Simulation summary

When the (110) surface of Cu (Fm-3m) is measured, the work function is 4.48 eV (fcc, single crystal, (110) face, photoemission).
Q: What does DFT-PBEsol give for the (110) surface of Cu [Fm-3m] (8.9 Å film)?
A: The vacuum work function is 4.5 eV.

Q: What does PBE+D3(BJ) give for the (1 1 0) facet of aluminum arsenide AlAs (6.1 Å slab)?
A: The surface energy is 1.0 J/m².

Q: What does DFT-PBEsol give for antimony-site tungsten (W_Sb) in famatinite Cu₃SbS₄ (site fraction 1/4)?
A: The substitutional energy is -0.5 eV.

Q: What does DFT-PBE give for a (1 1 0)-oriented zinc-blende Sn₀.₅Ge₀.₅ surface (H-terminated 8.8 Å slab)?
A: The centre-to-centre vertical distance between the film's highest and lowest atoms other than hydrogen is 6.484 Å and the shortest distance between non-H atoms is 2.657 Å.

Q: What does DFT-PBEsol give for a neutral Nd-on-Rh antisite in NdRh2Si2 [I4/mmm] (25-atom supercell)?
A: The electronic DOS in a window of about ±0.4 eV centered on the Fermi energy is 0.449 states/eV per atom.

Q: What does PBE0@PBE give for ordered W₀.₂₅Mo₀.₇₅Te₂ [Pmm2, No. 25]?
A: The calculated maximum gap around the Fermi energy is 1.772 eV and the calculated energy gap between occupied and unoccupied states is 1.772 eV.

Q: What does AM05 give for the (1 0 0) facet of niobium tantalum carbide Nb₄Ta₂C₃ [C2/m, No. 12] (8.1 Å slab)?
A: The vacuum work function is 3.1 eV.

Task: estimate the DFT-PBEsol result for a (112̄0)-oriented ordered Sn₀.₅Ge₀.₅S₀.₅Te₀.₅ surface [R3m, No. 160] (8.3 Å slab).
Answer: calculated smallest direct gap 0.757 eV

Task: estimate the SevenNet-0 (machine-learned potential) result for IrPt₂Pd₂Ni₃Si₄ [Pm, No. 6].
Answer: enthalpy of formation -0.6 eV per atom

Q: What does SCAN give for ordered Sr₁.₅Ca₂.₅InBi [Fmm2, No. 42]?
A: The calculated bandgap is 0.0 eV.

Q: What does DFT (LDA) give for IrInBi intermetallic [F4̄3m, No. 216]?
A: The volume per atom is 22 Å^3/atom.

When Fe (Im-3m) is measured, a = 2.93 Å (δ (bcc), high-temperature phase, X-ray diffraction).
Task: estimate the DFT-PBEsol result for α-Fe.
Answer: unit-cell parameter a 2.786 Å